RbKF2 (space group R-3m) | r²SCAN | electron density of states mass 0.51 m_e | effective density of conduction states at 300 K 9.1e+18 per cm³ | distance to the next conduction band 2.33 eV | hole mass 7.2 m_e | hole density of states mass 41 m_e | effective density of valence states at 300 K 6.6e+21 per cm³
BaZnCoF$_6$ (space group C2/c) | r²SCAN+U shifted to the HSE06 gap | onset of direct absorption at 1 per μm 6.79 eV | calculated onset above band gap 1.76 eV | onset of direct absorption at 10 per μm 7.96 eV | direct absorption at 589 nm 0.00 per μm | efficiency of an ideal solar cell 0.5 μm thick by direct absorption 0.0 %
C$_2$H$_6$Cd$_3$I$_6$N$_2$O$_2$ (space group Pnnm) | r²SCAN+rVV10 shifted to the HSE06 gap | refractive index at 589 nm (along a) 2.08 | refractive index at 589 nm (along b) 2.09 | refractive index at 589 nm (along c) 2.09
vistepite (Mn$_4$SnH$_2$Si$_4$B$_2$O$_{18}$) | r²SCAN+U | shear modulus 50.9 GPa | Young's modulus 134 GPa | Poisson ratio 0.31 | density 3.71 g/cm³ | hydrostatic bulk modulus 116 GPa | universal anisotropy index 0.45
UHo2K2S6 (space group No. 12) | r²SCAN+rVV10 | nearest neighbours (U–S) 2.71 Å | nearest neighbours (Ho–S) 2.72 Å | nearest neighbours (K–S) 3.19 Å
MnAu$_3$ (space group P4/mmm) | r²SCAN | plasma frequency 5.88 eV | rms Fermi velocity 8.25 ×10⁵ m/s | resistivity times mean free path 12.2 ×10⁻¹⁶ Ω m² | lowest plasma frequency 5.43 eV | highest plasma frequency 6.09 eV | resistivity times mean free path along best axis 11.4 ×10⁻¹⁶ Ω m²
Ti$_3$V$_3$Sn$_2$ (space group Pmm2), 119Sn Mössbauer resonance | r²SCAN | mean isomer shift against CaSnO3 or SnO2 1.47 mm/s
Rb4Cd3F10 (space group I4/mmm) | r²SCAN | nearest neighbours (Cd–F) 2.20 Å | nearest neighbours (Rb–F) 2.73 Å
La$_2$PtCu$_3$Ge$_4$ (space group P$\bar{4}$m2) | r²SCAN | nearest neighbours (Cu–Ge) 2.44 Å | nearest neighbours (Pt–Ge) 2.52 Å | nearest neighbours (La–Ge) 3.26 Å
half-Heusler HoPtSb | r²SCAN | mean Bader charge (Ho) 1.67 e | mean Bader charge (Pt) -1.45 e | mean Bader charge (Sb) -0.22 e
HP-LaPdSn | r²SCAN | bulk modulus 88 GPa
CuAuZn (space group I4mm) | r²SCAN | plasma frequency 9.04 eV | rms Fermi velocity 13.0 ×10⁵ m/s | resistivity times mean free path 7.88 ×10⁻¹⁶ Ω m² | lowest plasma frequency 9.02 eV | highest plasma frequency 9.09 eV | resistivity times mean free path along best axis 7.64 ×10⁻¹⁶ Ω m²